Calculated properties

We ran ωB97M-V/SMD//B3LYP-D4 on aqueous Si–Si oxidation with ClO⁻ as the oxidant at the Si(OH)2-Si edge unit of a Si(100) cluster model (ten-atom Si cage, dangling bonds saturated with hydrogen) (3 additional explicit water molecules, 1 M etchant, stepwise oxidation, alternative to the lowest pathway found) (remark: this method missed its lab check; only the oxidant's O transfer was searched, and its Cl transfer may be much faster) and found that its effective activation Gibbs energy at 25 °C (maximum rise above the lowest preceding minimum, reactants included) is 44.0 kJ/mol.
When the Sb primary knock-on atom (PKA) in GaSb (F-43m) (17.2 eV transferred to an atom coordinated to 4 Ga, single event, 144 atoms per cell, 0 K, initial momentum along [-0.08 -1 -0.75], 33° off the direction to a bonded atom, Sb lying 4.3 Å downrange at a lateral offset of 0.7 Å) is calculated with r2SCAN molecular dynamics, the PKA kinetic energy at t = 75.79 fs is 2.78 eV, the PKA kinetic energy at t = 113.71 fs is 0.55 eV, the PKA kinetic energy at t = 173.84 fs is 0.02 eV, the PKA kinetic energy at t = 256.34 fs is 0.08 eV, the PKA kinetic energy at t = 383.84 fs is 0.25 eV and the PKA kinetic energy at t = 578.84 fs is 0.30 eV.
When F diffusion into the Si-terminated NiSi2(111) surface (F overlayer of areal density 9.8 nm⁻² (5 atoms per cell), most weakly held atom penetrating from its optimal site on the surface to its optimal site no more than 2.58 Å beneath it, remainder left adsorbed) is calculated with rev-vdW-DF2 + harmonic transition-state theory (remark: not checked against measurements; metastable, as a structure with another adatom moved lies lower; a lower minimum on the outer side makes the barrier from there higher; the saddle leads to a state with another adatom moved), the log₁₀ k (T = 200 °C, k in s⁻¹) is -11.7, the log₁₀ k (T = 300 °C, k in s⁻¹) is -7.5 and the log₁₀ k (T = 400 °C, k in s⁻¹) is -4.6.
When Ag on In's site in InAlP2 (P-4m2) is calculated with HSE06 (remark: less sure for a partly filled d or f shell), the (+/0) defect level above the top of the valence band is 0.12 eV, the (+/0) defect level below the bottom of the conduction band is 2.15 eV, the (0/-) defect level above the top of the valence band is 0.51 eV, the (0/-) defect level below the bottom of the conduction band is 1.76 eV, the (-/2-) defect level above the top of the valence band is 1.01 eV and the (-/2-) defect level below the bottom of the conduction band is 1.25 eV.
We ran PW6B95-D3(BJ)//ωB97X-D3(BJ) on an intermediate species in the vapor-phase ligand exchange of Pt(CH2CHCH2)2 with AlH3 producing PtH(CH2CHCH2) and AlH2(CH2CHCH2) (singlet spin state, old bonds retained alongside the new) (remark: not checked against measurements) and found that its H(298 K) − ΣH(free reactants, 298 K) is -129.6 kJ/mol.
When an O atom (bonded to 3 Ga and 1 Zn; 2.50 Å from the defect) at an O vacancy holding one H (charge -1; as H on metal; the missing O was bonded to 2 Ga; nearest metals Ga at 1.9 Å, Ga at 2.3 Å, Zn at 2.6 Å, Ga at 2.9 Å and Zn at 3.0 Å) in a-In–Ga–Zn–O with cation ratio In:Ga:Zn = 1:4:1 is calculated with r²SCAN (remark: such values missed their lab check; a learned potential made the glass; metals trap two of the electrons, and in HSE06 such forms are almost never as stable as charge +1), the C_Q (e²qQ/h) of ¹⁷O is 1.98 MHz and the electric field gradient asymmetry parameter is 0.69.
When the etch step H2O2(g) → H2O (near the surface, with no covalent bond to it) + O (on the site's neighbour Si and a further Si), with the surface's Si-Si parted (the first reaction of H2O2 near the Si-Si back bond of (*Si)2(*SiH)SiH; biaxially strained by -2%) on hydrogen-passivated Si(100)-2×1 surface with one hydrogen atom on each dimer atom (1.14 nm² surface cell) is calculated with r2SCAN+rVV10 (remark: its k-points omit Γ, so the gap may be too wide), the pre-reaction highest occupied energy level of the slab with respect to vacuum is -5.05 eV and the vacuum-aligned LUMO level of the starting slab is -3.39 eV.
When the Ca_Hf-W_Hf associate in monoclinic HfO2 (charge 0, atom: W with 7 O at 1.83 to 2.23 Å, part of the defect) is calculated with r2SCAN ΔSCF (remark: such values missed their lab check, which had only other elements), the W 4f core-level binding energy shift relative to substitutional W on the Hf site in charge state +2 is -0.53 eV, the initial-state component of the W 4f XPS chemical shift, referenced to tungsten substituting for hafnium in the +2 charge state is -0.59 eV and the final-state component of the W 4f CLS (vs. W_Hf with q = +2) is 0.06 eV.